First-principles data

| compound | space group | case | method | remark | result |
|---|---|---|---|---|---|
| HfMnB | P-62m, No. 189 | - | DFT (PBEsol) | - | density of electronic states g(E) within roughly 0.2 eV on either side of the Fermi level 0.636 states/eV per atom; spin polarization near the Fermi level -26.17 %; largest local spin magnetic moment μ_spin 1.575 Bohr magnetons |
| TiGeO4 | F-43m, No. 216 | - | DFT (LDA) | - | atomic volume 21.9 Å^3/atom |
| cubic Sr2CdWO6 | - | - | DFT (PBEsol) | - | electron effective mass m* 2.06 m_e |
| HfZr2TiN4 | C2, No. 5 | - | SevenNet-l3i5 (machine-learned potential) | - | atomic volume 11.6 Å^3/atom |
| CdCo4O5 | I-4m2, No. 119 | - | PET-OMat-S (machine-learned potential) | - | atomic volume 13.1 Å^3/atom |
| InGaSeTe | P3m1, No. 156 | - | rev-vdW-DF2 | - | atomic volume 30.4 Å^3/atom |
| gamma-TiH | P4_2/mmc, No. 131 | (001)-plane biaxial strain: +3%, cell clamped out of plane | PET-OMAD-S (machine-learned potential) | without LO-TO splitting | maximum zone-center phonon frequency (no LO-TO splitting) 1345 1/cm |
| Mg5ZnO6 | P-3m1 | - | r2SCAN+D3(BJ) | - | theoretical band-gap energy 4.24 eV |